Computed values

[PBEsol on r²SCAN geometries] an extra P atom in amorphous Ru72B28, relaxed from the largest voids, mean over sites (remark: the same calculation in r2SCAN missed its lab check; a learned potential made the glass; some hops end in hardly any well; single hops understate the barrier to diffusion): barrier of the easiest single hop = 1.55 eV
[r2SCAN meta-GGA] a-GaZnO (Ga:Zn = 1:5), O atom (bonded to 3 Zn; to 4 Zn without the defect; 3.21 Å from the defect) at an O vacancy (charge +2; the missing O was bonded to 2 Ga and 1 Zn; nearest metals Zn at 2.3 Å, Ga at 2.9 Å, Ga at 2.9 Å, Zn at 3.0 Å and Zn at 3.2 Å) (remark: such values missed their lab check; a learned potential made the glass; includes a lasting rearrangement of the glass): quadrupole coupling C_Q of ¹⁷O = 4.03 MHz, field-gradient asymmetry η = 0.36
[r²SCAN+rVV10] otherwise clean InSb(110), reaction C2H5* → H* + C2H4(g) (β-hydride elimination; the group's β H atom goes to a surface Sb atom that is three or more bonds from its site) at two bonded surface atoms (In-C2H5 and bare Sb), 1.80 nm² cell: zero-point correction to the activation barrier (from the start of the path) = -0.20 eV
[LAK on r²SCAN geometries] a-InGaO (In:Ga = 2:1), O atom (bonded to 3 In at 2.12 to 2.15 Å), defect-free, melt-quenched sample 5 (remark: such values missed their lab check; a learned potential made the glass): quadrupole coupling C_Q of ¹⁷O = 4.38 MHz